Calculated properties

| Compound | System | Method | Remark | Energy relative to the polar Pca21 phase [meV per formula unit] |
|---|---|---|---|---|
| monoclinic (P21/c) ZrO$_{2}$ with Ga on 6.25% of cation sites and F on 3.12% of anion sites | fully relaxed, single Zr$_{30}$Ga$_{2}$O$_{62}$F$_{2}$ SQS | r2SCAN+rVV10 | not checked against measurements | -25.5 |
| vacancy-containing Hf$_{0.25}$Zr$_{0.75}$O$_{2}$, antipolar o-phase (Pbca), 1.56% of O lattice sites unoccupied without compensation | fully relaxed, single Zr$_{24}$Hf$_{8}$O$_{63}$ SQS | r2SCAN | not checked against measurements | -12.5 |